DFT results

1. MgHf<sub>2</sub>B<sub>6</sub> in #191: vdW-DF-cx mean density of states in a window of roughly ±0.2 eV centred on E<sub>F</sub> 0.162 states/eV per atom
2. C<sub>11</sub>H<sub>17</sub>NSe<sub>3</sub> in #1: HSE06+D3 (remark: doubtful: the cell isn't fully relaxed) volume 10.5 Å³ per atom
3. calcium sulfite (CaSO<sub>3</sub>) in #14: MACE-MPA-0 (machine-learned potential) volume 14.0 Å³ per atom
4. monoclinic niobium ditelluride, (010) in-plane biaxial strain of +4.5%: HSE06 hybrid DFT calculated bandgap energy 0.00 eV; vs experiment: unstrained NbTe2 (C2/m): band gap = 0 eV (a metal, no gap)
5. HgZn<sub>6</sub>S<sub>7</sub> in #160: r2SCAN meta-GGA median optical transition energy 6.526 eV
6. SnPtO<sub>4</sub> in #10: WC volume 11.6 Å³ per atom
7. Mn5Pt2PdNi2 in P4/mmm: DFT (PBEsol) magnetization M 2.14 μ_B/atom
8. ReNiSn in #216: DFT (PBEsol) density ρ 12.08 g/cm³, mean nearest-neighbour distance 2.532 angstrom, cell parameter a 5.848 angstrom, Re-site bond length averaged over the 4 nearest neighbours 2.532 angstrom
9. Sn<sub>2</sub>CuO<sub>3</sub> in #59: r²SCAN+D3(BJ) mean density of states in a window of roughly ±0.4 eV centred on E<sub>F</sub> 0.316 states/eV per atom
10. InGa<sub>2</sub>TeSe<sub>2</sub> in #156, pressure: 1 GPa: r²SCAN+D3(BJ) calculated bandgap energy 0.53 eV
11. UCu<sub>2</sub>P<sub>2</sub>O<sub>10</sub> in #12, (010) in-plane biaxial strain of +3%: r2SCAN meta-GGA calculated lowest direct bandgap 1.579 eV
12. LaFeAl<sub>2</sub>O<sub>6</sub> in #123: r2SCAN meta-GGA (remark: not the ground state) volume 10.1 Å³ per atom
13. ordered MgTiIrIn<sub>0.5</sub>Al<sub>0.5</sub> in #115, (001) in-plane biaxial strain of +0.5%: HSE06 hybrid DFT threshold energy for strong absorption (10 per micrometer) 1.946 eV, R(589 nm) 49.90 %, index of refraction at 589 nm 5.629, imaginary part of the refractive index at 589 nm 1.002, index of refraction at 193 nm 1.952, imaginary part of the refractive index at 193 nm 2.760
14. HfPd<sub>9</sub>Si<sub>2</sub> in #123: DFT (PBEsol) incompressibility 206 GPa
15. Co<sub>3</sub>Pt<sub>2</sub> in #164: PBEsol+DMFT largest screened d-shell local moment in the paramagnetic phase 1.181 Bohr magnetons, maximum short-time (τ = 0) d-shell moment 1.759 Bohr magnetons, quasi-particle mass in units of the bare band mass 2.379
16. Ru<sub>2</sub>Al<sub>3</sub> in #139: SCAN+rVV10 ΔE<sub>f</sub> -0.88 eV atom⁻¹
17. Hf<sub>3</sub>Fe<sub>2</sub>Ni in #123: vdW-DF3-opt1 volume 15.0 Å³ per atom
18. PtTi in #198: EV93 calculated bandgap energy 0.00 eV
19. YMn2B2 in I4/mmm: MACE-MPA-0 (machine-learned potential) (remark: without LO-TO splitting) highest Γ-point phonon frequency 451 1/cm
20. SnTi3C2Se2 in P3m1: HSE06 hybrid DFT calculated bandgap energy 0.00 eV
21. stannite-type Cu<sub>2</sub>HgSiTe<sub>4</sub>, +1% uniaxial deformation along [100]: HSE06 hybrid DFT c lattice constant 11.87 angstrom, density ρ 6.356 g/cm³, mean nearest-neighbour distance 2.593 angstrom, min. Cu–1NN distance 2.594 angstrom, maximum distance from Cu to its first-shell neighbors 2.595 angstrom, strain averaged over the two transverse directions -0.342 %; vs experiment: unstrained Cu2HgSiTe4 (tetragonal, I-42m): a = 6.092, c = 11.831 Å, density = 6.5416 g/cm³ (calculated from X-ray cell)
22. SiMnSe<sub>4</sub> in #12, fixed TiMnSe<sub>4</sub> cell: DFT (PBEsol) mean density of states in a window of roughly ±0.2 eV centred on E<sub>F</sub> 0.217 states/eV per atom, spin polarization near E<sub>F</sub> -1.11 %, largest local magnetic moment (spin contribution) 3.220 Bohr magnetons
23. PbZn3S2Se2 in Cmm2: DFT (PBEsol) hole effective mass m<sub>h</sub>* harmonically averaged over directions 0.720 mₑ, Hill shear modulus 14.01 GPa, isotropic Young's modulus in the Voigt–Reuss–Hill (VRH) scheme 38.32 GPa, ν<sub>H</sub> 0.367, polycrystalline longitudinal sound velocity 3.452 km/s
24. CaCoO2 in P4/mmm, at 4 GPa: OFR2 calculated bandgap energy 0.00 eV
25. Sc<sub>2</sub>PdGa<sub>2</sub> in #38, fixed Sc<sub>2</sub>NiGa<sub>2</sub> cell: DFT (PBEsol) calculated bandgap energy 0.00 eV
26. C22H12N2O2S in P-1, at 1.5 GPa: rVV10 (remark: without LO-TO splitting) highest Γ-point phonon frequency 3190 1/cm
27. ordered Fe<sub>2</sub>NiIn<sub>0.5</sub>Ga<sub>0.5</sub> in #115: SevenNet-l3i5 (machine-learned potential) (remark: doubtful: it relaxed to a cell whose proportions differ from the given one's by over 8%) volume 12.7 Å³ per atom
28. C3H9ClGe in P21/m, at 4 GPa: rVV10 volume 8.9 Å³ per atom
29. lanthanum ferrite (LaFeO<sub>3</sub>) in #167, moments aligned ↑↑↓↓: r2SCAN meta-GGA (remark: doubtful) ΔE vs. the FM-start solution -184.3 meV per Fe atom
30. LuSbO<sub>4</sub> in #141: r2SCAN meta-GGA median optical transition energy 8.944 eV
31. calcium hexafluorotitanate (CaTiF<sub>6</sub>) in #225, (001) in-plane biaxial strain of -1%: PET-MAD-S 1.6 (machine-learned potential) total energy per atom referenced to zero strain 2.068 meV atom⁻¹, avg. in-plane stress (+ = tension) -1.941 GPa
32. Si<sub>2</sub>C<sub>3</sub> in #160, pressure: 2 GPa: GFN1-xTB (tight binding) (remark: doubtful: it relaxed to a cell whose proportions differ from the given one's by over 8%) mean density of states in a window of roughly ±0.2 eV centred on E<sub>F</sub> 0.113 states/eV per atom